Computed values

Compound & Symmetry & Case & Theory & Remark & Result \\
\hline
n = 2 Ruddlesden–Popper Sr₃Ti₂O₇ & - & sodium substituting for strontium (12-fold site), 1 in every 6 substituted & HSE & doubtful: it includes the strain energy of another functional's geometry & substitution energy E_sub 5.48 eV \\
tetragonal Sc₄AgZn (1 0 1) & P4/mmm, #123 & film thickness 9.4 Å & r2SCAN+SOC & - & surface energy per unit area 1.53 J m⁻² \\